First-principles data

Compound  Symmetry  System  Method  Remark  Result
4H-carborundum  -  Cr dopant on a Si site (Cr_{Si}), 4H polytype, charge 0, spin 1, on the quasi-cubic site of Si, about C3v symmetry  r2SCAN on HSE06 geometries  -  N↑ − N↓ summed over all C atoms -0.21 electrons; N↑ − N↓ summed over all Cr atoms 2.08 electrons; N↑ − N↓ summed over all Si atoms 0.13 electrons
clean Co(0001) surface  -  reaction AlMe2(OiPr) → C5H12AlO* + H* (by C-H scission; AlMe2(OiPr) = isopropoxodimethylaluminium), in-plane cell area 0.84 nm²  RPBE//r2SCAN+rVV10  not checked against measurements  ΔEr for forming the adsorbed products from the non-interacting reactants, with the surface annealed -0.45 eV
zirconium(III) nitride (ZrN)  #225  Zn diffusing by the vacancy mechanism, occupying the N lattice site, associated with a missing N atom  DFT (r2SCAN)  not checked against measurements; activation energies built on it missed their lab check  3D migration barrier 3.13 eV; energy of the highest solute–vacancy exchange transition state above the lowest-energy solute–vacancy pair 3.09 eV
*MoHO2Br + *H → *MoO2Br + *H2 on Mo(110)  -  -  RPBE//rev-vdW-DF2  -  activation barrier from reactants adsorbed at infinite separation 1.12 eV